With rev-vdW-DF2, we obtain for Al4 Fe5 Si1 in P4/mmm a D(E) averaged from about 0.2 eV below to about 0.2 eV above EF of 1.015 states/eV per atom, a spin polarization ratio near the Fermi energy of -50.60 % and a largest local magnetic moment (spin contribution) of 0.680 μB. With rSCAN, we obtain for Al3 Ti2 W1 in Amm2 (+2.4% strain applied along the [001] axis) a D(E) averaged from about 0.2 eV below to about 0.2 eV above EF of 0.638 states/eV per atom. Calculations on PrMo2Si2C in P4/mmm (-2.25% biaxial strain in the (001) plane, other dimensions held) with r2SCAN+rVV10 yield a D(E) averaged from about 0.2 eV below to about 0.2 eV above EF of 0.449 states/eV per atom, an elastic strain energy of 27.33 meV per atom and an average in-plane normal stress (+ tensile, − compressive) of -12.66 GPa. With DFT (r2SCAN), we obtain for C1 Ga1 Ti2 in R3m (+2% [11̄00] uniaxial strain, lateral dimensions fixed) a D(E) averaged from about 0.2 eV below to about 0.2 eV above EF of 0.296 states/eV per atom, a mean Fermi velocity ⟨vF⟩ of 4.749 10⁵ m/s, an elastic strain energy of 5.360 meV per atom and a uniaxial stress σ (positive in tension) of 6.107 GPa. Calculations on C2 Ga1 Ta4 Zn1 in P6̄m2 with DFT (LDA) yield a D(E) averaged from about 0.2 eV below to about 0.2 eV above EF of 0.356 states/eV per atom. With hybrid DFT (HSE06), we obtain for BaPtCdGa2 in I-4m2 a D(E) averaged from about 0.2 eV below to about 0.2 eV above EF of 0.524 states/eV per atom. Calculations on Ge2 Ru1 Zr2 in P4/mbm (+1% strain applied along the [110] axis) with HSEsol yield a D(E) averaged from about 0.2 eV below to about 0.2 eV above EF of 0.234 states/eV per atom, an elastic strain energy of 1.535 meV per atom and a uniaxial stress σ (positive in tension) of 2.911 GPa. With hybrid DFT (HSE06), we obtain for YPdSi in P63/mmc a D(E) averaged from about 0.2 eV below to about 0.2 eV above EF of 0.675 states/eV per atom, a Voigt–Reuss–Hill shear modulus of 38.98 GPa, an E_VRH of 102.9 GPa, an elastic constant C11 of 207.9 GPa, an elastic constant C12 of 99.04 GPa and an elastic constant C13 of 90.25 GPa. With DFT (r2SCAN), we obtain for Mn1 Pr1 Sn2 Ti1 in I4̄m2 (remark: doubtful) a D(E) averaged from about 0.2 eV below to about 0.2 eV above EF of 0.991 states/eV per atom, a spin polarization ratio near the Fermi energy of 5.46 % and a largest local magnetic moment (spin contribution) of 3.839 μB. With MS-PBEl, we obtain for Ga1 Sn1 Ti4 in P6̄m2 ((0001) in-plane biaxial strain of -0.5%) a D(E) averaged from about 0.2 eV below to about 0.2 eV above EF of 0.923 states/eV per atom, an elastic strain energy of 0.947 meV per atom and an average in-plane normal stress (+ tensile, − compressive) of -1.737 GPa. With DFT (LDA), we obtain for Ta2Al3 in Cmcm (at 15 GPa) a D(E) averaged from about 0.2 eV below to about 0.2 eV above EF of 0.544 states/eV per atom. With DFT (r2SCAN), we obtain for Ca2 Ge2 P2 Pd1 Rh3 in C2 a D(E) averaged from about 0.2 eV below to about 0.2 eV above EF of 0.518 states/eV per atom. Calculations on Cu1 Pd1 Tl1 Zr1 in F4̄3m with DFT (LDA) yield a D(E) averaged from about 0.2 eV below to about 0.2 eV above EF of 0.390 states/eV per atom and a mean Fermi velocity ⟨vF⟩ of 4.894 10⁵ m/s. With HISS, we obtain for Sn1 Ti3 in Pm3̄m a D(E) averaged from about 0.2 eV below to about 0.2 eV above EF of 0.811 states/eV per atom. With SCAN+rVV10, we obtain for LuTiZr6 in P-6m2 a D(E) averaged from about 0.2 eV below to about 0.2 eV above EF of 0.727 states/eV per atom. With DFT (r2SCAN), we obtain for Pd5Si in Cmmm a D(E) averaged from about 0.2 eV below to about 0.2 eV above EF of 0.511 states/eV per atom.